crystal  space group  method  result
rhombohedral ThRh4Zn3  R-3m  r²SCAN, harmonic  highest Γ-point phonon frequency without LO-TO splitting (r2SCAN) 241 cm⁻¹; most negative vibrational frequency with the r2SCAN meta-GGA (0 if all frequencies are real) -49 cm⁻¹; frequency of the lowest-lying optic mode at the Brillouin-zone centre (r²SCAN, imaginary taken as negative) 73 cm⁻¹; highest frequency in the r²SCAN phonon dispersion 247 cm⁻¹; lowest wavenumber of the cell-doubling phonons calculated with r2SCAN (negative if imaginary) -49 cm⁻¹
tetragonal Sr3Nb2O7  I4/mmm  r²SCAN, harmonic  highest Γ-point phonon frequency without LO-TO splitting (r2SCAN) 621 cm⁻¹; most negative vibrational frequency with the r2SCAN meta-GGA (0 if all frequencies are real) -58 cm⁻¹; frequency of the lowest-lying optic mode at the Brillouin-zone centre (r²SCAN, imaginary taken as negative) 77 cm⁻¹; highest frequency in the r²SCAN phonon dispersion 749 cm⁻¹; lowest wavenumber of the cell-doubling phonons calculated with r2SCAN (negative if imaginary) -58 cm⁻¹
hexagonal AuCd3  P6_3cm  r²SCAN, harmonic  highest Γ-point phonon frequency without LO-TO splitting (r2SCAN) 157 cm⁻¹; most negative vibrational frequency with the r2SCAN meta-GGA (0 if all frequencies are real) -13 cm⁻¹; frequency of the lowest-lying optic mode at the Brillouin-zone centre (r²SCAN, imaginary taken as negative) -13 cm⁻¹; highest frequency in the r²SCAN phonon dispersion 160 cm⁻¹; lowest wavenumber of the cell-doubling phonons calculated with r2SCAN (negative if imaginary) -8 cm⁻¹
cubic perovskite KPaO3  -  r²SCAN, harmonic  highest Γ-point phonon frequency without LO-TO splitting (r2SCAN) 439 cm⁻¹; most negative vibrational frequency with the r2SCAN meta-GGA (0 if all frequencies are real) -45 cm⁻¹; lowest Γ-point optical phonon wavenumber from r2SCAN (negative values denote imaginary modes) 106.9 cm⁻¹; highest frequency in the r²SCAN phonon dispersion 825 cm⁻¹; lowest wavenumber of the cell-doubling phonons calculated with r2SCAN (negative if imaginary) -45 cm⁻¹; octahedral tilt mode frequency (r2SCAN, negative if imaginary) -45 cm⁻¹
orthorhombic V3Sn  Cmcm  r²SCAN, harmonic  highest Γ-point phonon frequency without LO-TO splitting (r2SCAN) 279 cm⁻¹; most negative vibrational frequency with the r2SCAN meta-GGA (0 if all frequencies are real) -246 cm⁻¹; frequency of the lowest-lying optic mode at the Brillouin-zone centre (r²SCAN, imaginary taken as negative) -103 cm⁻¹; highest frequency in the r²SCAN phonon dispersion 284 cm⁻¹; lowest wavenumber of the cell-doubling phonons calculated with r2SCAN (negative if imaginary) -246 cm⁻¹
trigonal Ni3AlO6  P-3m1  r²SCAN, harmonic  highest Γ-point phonon frequency without LO-TO splitting (r2SCAN) 795 cm⁻¹; most negative vibrational frequency with the r2SCAN meta-GGA (0 if all frequencies are real) -210 cm⁻¹; frequency of the lowest-lying optic mode at the Brillouin-zone centre (r²SCAN, imaginary taken as negative) -149 cm⁻¹; highest frequency in the r²SCAN phonon dispersion 801 cm⁻¹; lowest wavenumber of the cell-doubling phonons calculated with r2SCAN (negative if imaginary) -210 cm⁻¹